Calculated properties

Ga1 Ge3 La2 Pd4 (P-4m2, no. 115) by r2SCAN -> theoretical VBM–CBM gap 0.00 eV
Cd2 S1 Se1 (P-4m2, no. 115) by HSE06 -> theoretical VBM–CBM gap 1.76 eV
Cu1 Sc1 Si1 (Pnma, no. 62) by r2SCAN -> theoretical VBM–CBM gap 0.00 eV
Cd1 S2 Zn1 (P-4m2, no. 115) by HSE06 -> theoretical VBM–CBM gap 2.55 eV
Cd1 Eu2 Tl1 (Fm-3m, no. 225) by r2SCAN+rVV10 -> theoretical VBM–CBM gap 0.00 eV
F1 N1 Ti1 (Pmmn, no. 59), start: r²SCAN by GW (G0W0@r2SCAN) -> theoretical VBM–CBM gap 1.87 eV
Cu4 I1 S3 (Pmn2_1, no. 31) by HSE06 -> theoretical VBM–CBM gap 0.00 eV
Ag2Ga2Te3Se (C2) by DD-RSH-CAM with spin-orbit coupling -> theoretical VBM–CBM gap 1.39 eV